Computed values

third intermediate in the aqueous cleavage of the Si-N bond of Si(NH2)3-N(SiH3)2 (a cluster model of silicon nitride) by acetic acid, 3 further explicit waters, etchant at 1 mol/L, associative path; at this point: adduct / ωB97M-V/SMD//B3LYP-D4 / Si-N Wiberg bond order (bond to the leaving group): 0.61 / intrinsic atomic orbital charge on the central Si: 1.69 e / intrinsic atomic orbital charge on the leaving N: -1.32 e
first transition state in the aqueous cleavage of the Si-N bond of Si(OH)3-NH2 (a cluster model of silicon nitride) by water, 4 further explicit waters, in pure water, associative path; at this point: Si-O forms and H transfer / ωB97M-V/SMD//B3LYP-D4 / Si-N Wiberg bond order (bond to the leaving group): 0.43 / intrinsic atomic orbital charge on the central Si: 1.84 e / intrinsic atomic orbital charge on the leaving N: -0.77 e / Si-O Wiberg bond order (forming bond): 0.36
fifth intermediate in the aqueous cleavage of the Si-N bond of Si(NHSiH3)2F-NHSiH3 (a cluster model of silicon nitride) by HF with H3O⁺, 3 further explicit waters, etchant at 1 mol/L, its parts already together, associative path; at this point: adduct / ωB97M-V/SMD//B3LYP-D4 / Si-N Wiberg bond order (bond to the leaving group): 0.66 / intrinsic atomic orbital charge on the central Si: 1.83 e / intrinsic atomic orbital charge on the leaving N: -1.19 e / Si-O Wiberg bond order (new bond): 0.53
the third transition state in the aqueous cleavage of the Si-N bond of Si(OH)3-NHSiH3 (a cluster model of silicon nitride) by F⁻, 3 further explicit waters, etchant at 1 mol/L, associative path; at this point: H transfer / ωB97M-V/SMD//B3LYP-D4 / Si-N Wiberg bond order (bond to the leaving group): 0.35 / intrinsic atomic orbital charge on the central Si: 1.87 e / intrinsic atomic orbital charge on the leaving N: -0.94 e